Calculated properties

* Janus monolayer of NbOClI (NbOI<sub>2</sub>-type) with Cl facing up and I facing down, initialized with a polar distortion and relaxed: PBEsol (remark: not checked against measurements) Z<sub>eff</sub> per metal atom over its polar displacement 10.3 e